Calculated properties

| crystal | space group | functional | result |
|---|---|---|---|
| orthorhombic NbW2B | No. 63 | r²SCAN | volume 14 Å³/atom |
| tetragonal B2AsP | No. 122 | the study of doping limits (r2SCAN, against HSE06's band edges) | p-type doping limit above the valence-band top -0.95 eV; n-type doping limit below the conduction-band bottom -0.34 eV |